DFT results

According to hybrid DFT (HSE06), RaGe₂O₅ (P1̄) has an atomic volume of 14 Å³ per atom.
At the DFT (r2SCAN) level, Hf₃Si₂As₄ (Pmmn) shows an atomic volume of 18 Å³ per atom.